Relaxed structures from a DFT study of the reaction SiH2I2* → SiHI2* + H* on Ni/Si-terminated NiSi(111) precovered with 2.6 PF3 per nm²

They can include metastable forms and reference structures, such as a clean host or a free molecule. Learned potentials proposed many of the starting structures, and made any amorphous part.

A slab (F9Ni42P3Si48), relaxed in rev-vdW-DF2 with the first 51 atoms held:
102
Lattice="12.2077 0 0 -3.6401 9.4845 0 0 0 27.5" pbc="T T F"
Si 10.925 0.632 6
Si 5.643 3.794 6
Si 0.36 6.955 6
Ni 10.224 2.833 6.214
Ni 4.942 5.995 6.214
Ni -0.341 9.156 6.214
Si 5.426 0.475 6.349
Si 0.144 3.637 6.349
Si 7.069 6.798 6.349
Si 1.746 1.488 6.425
Si 8.671 4.65 6.425
Si 3.389 7.811 6.425
Ni 3.874 2.291 6.56
Ni -1.409 5.453 6.56
Ni 5.516 8.614 6.56
Si 8.455 1.331 6.774
Si 3.172 4.492 6.774
Si -2.11 7.654 6.774
Ni 6.365 2.25 7.511
Ni 1.083 5.412 7.511
Ni 8.008 8.573 7.511
Ni -0.119 1.743 7.78
Ni 6.806 4.905 7.78
Ni 1.523 8.066 7.78
Si 9.998 2.662 8.517
Si 4.716 5.824 8.517
Si -0.567 8.985 8.517
Ni 2.372 1.702 8.731
Ni 9.297 4.863 8.731
Ni 4.015 8.025 8.731
Si 6.102 0.357 8.942
Si 4.499 2.505 8.866
Si 0.82 3.518 8.942
Si -0.783 5.667 8.866
Si 7.745 6.68 8.942
Si 6.142 8.828 8.866
Ni 8.229 1.16 9.077
Ni 2.947 4.321 9.077
Ni -2.336 7.483 9.077
Si 0.603 0.2 9.291
Si 7.528 3.361 9.291
Si 2.246 6.522 9.291
Ni 10.721 1.119 10.028
Ni 5.438 4.28 10.028
Ni 0.156 7.441 10.028
Ni 4.236 0.612 10.296
Ni -1.046 3.773 10.296
Ni 5.879 6.934 10.296
Si 2.147 1.531 11.033
Si 9.072 4.692 11.033
Si 3.789 7.854 11.033
Ni 6.707 0.551 11.246
Ni 8.371 6.884 11.205
Ni 1.402 3.73 11.304
Si 8.854 1.341 11.396
Si 5.177 2.395 11.433
Si 3.574 4.525 11.405
Si -0.109 5.553 11.428
Si -1.699 7.666 11.385
Ni 2.03 6.322 11.529
Si 6.806 8.691 11.455
Ni 7.321 3.168 11.588
Ni -3.255 9.463 11.553
Si 6.622 5.388 11.784
Si -0.316 2.192 11.868
Si 1.314 8.53 11.859
Ni 9.792 3.127 12.566
Ni 4.491 6.301 12.589
Ni -0.799 9.448 12.568
Ni 3.279 2.657 12.772
Ni -1.993 5.779 12.812
Ni 4.927 8.903 12.845
Si 6.587 0.321 13.623
Ni 0.53 5.68 13.622
Si 8.201 6.62 13.601
Ni 5.76 2.547 13.663
Ni 7.35 8.822 13.671
Si 2.576 6.609 13.788
Si 0.896 0.036 13.891
Si 9.431 1.226 13.945
Si 1.396 3.395 13.907
Si 7.88 3.229 13.977
Ni 6.461 5.031 13.976
Si -1.129 7.537 13.964
Si 4.179 1.065 14.085
Si -1.003 4.142 14.063
Si 4.273 4.374 14.05
Ni -0.552 1.887 14.245
Ni 1.041 8.314 14.23
Si 5.846 7.221 14.29
P 2.6 4.128 15.904
P 11.521 1.69 16.348
P 0.971 8.407 16.337
F 3.274 2.876 16.636
F 1.278 4.182 16.849
F 3.269 5.316 16.771
F 10.696 0.471 16.921
F 2.169 9.094 17.097
F -0.217 9.159 17.055
F 0.632 1.436 17.169
F 10.881 2.821 17.239
F 0.906 7.069 17.154
